At the r²SCAN level, Co3B (tricobalt boride) (#82) shows a N_3d(EF) of Co in states/(eV·Co atom) of 0.84 and a N_2p(EF) of B in states/(eV·B atom) of 0.16.
At the r2SCAN+SOC level, olivine-type lithium zinc bromide shows a VB spin splitting of 0.00 meV, a valence-band spin-splitting constant of 0.00 eV Å, a spin splitting of the conduction band of 0.00 meV and a conduction-band spin-splitting constant α of 0.00 eV Å.
According to r²SCAN, MoNb4SiSn2 (#140) has a Re εr at 633 nm wavelength of 0.35 and an ε2 at 633 nm of 25.
At the r2SCAN+rVV10 level, AsSe4Te (#12) shows an unscreened intraband plasma energy of 3.36 eV, a minimum Drude plasma frequency over polarization directions of 2.93 eV, a position of the lowest plasmon resonance of 0.79 eV, a width of the transparency window above the plasmon of 0.00 eV, a solar absorptance of an opaque sample of 55 % and a visible light transmission (VLT) through a 10 nm film of 19 %.
According to r²SCAN, SrPtZn2 (Cmcm) has a magnitude of the Zn quadrupole coupling constant of 16.8 MHz and a highest zero-field quadrupole resonance frequency of the Zn nuclei of 4.91 MHz.
At the r²SCAN level, Lu5Ga3 (P63/mcm) shows an absorption cross section per unit volume of a small sphere in water from 400 to 700 nm of 21 μm²/μm³ and an absorption cross section per unit volume of a small sphere in water from 700 to 1350 nm of 5.9 μm²/μm³.
At the r2SCAN+rVV10 level, C24H24Cl6Cu2N4O8 (#2) shows a density-of-states mass of conduction electrons of 14 mₑ, a Nc at 300 K of 1.3e+21 cm⁻³, an E(next same-spin CB) − E(lowest CB) of 0.54 eV, a m*_DOS,h of 19 mₑ, a valence-band effective DOS at 300 K of 2.1e+21 cm⁻³ and a spacing between the uppermost valence band and the next one of like spin of 0.47 eV.
At the r2SCAN+rVV10 shifted to the HSE06 gap level, C7H6K3N3O4PbS3 (P21/m) shows a n at 589 nm along the indicatrix axis 23° from the crystallographic c axis of 1.68, an index of refraction along b at a wavelength of 589 nm of 1.77 and a refractive index at 589 nm for light polarized at 40° to a of 1.96.